According to r2SCAN meta-GGA, Nb4TiSr3O15 in Pc, monoclinic has a Ti 3d PDOS per atom integrated over occupied states of 2.0, an occupied Ti 3d band center relative to the valence band maximum of -2.98 eV, a Nb 4d PDOS per atom integrated over occupied states of 2.5, an occupied Nb 4d band center relative to the valence band maximum of -3.93 eV, an O 2p PDOS per atom integrated over occupied states of 4.9 and an occupied O 2p band center relative to the valence band maximum of -2.40 eV. At the r²SCAN+U level, CrNa2F5 in C2/c, monoclinic shows a local magnetic moment on Cr of 2.40 μ_B.